Calculated properties

- low-density amorphous InGaZnO4 (4.75 g/cm³), O atom (bonded to 1 In, 1 Ga and 1 Zn at 1.83 to 2.04 Å), defect-free, quenched sample 3: r2SCAN with semicore states (remark: such values missed their lab check; a learned potential made the glass) ¹⁷O C_Q 5.01 MHz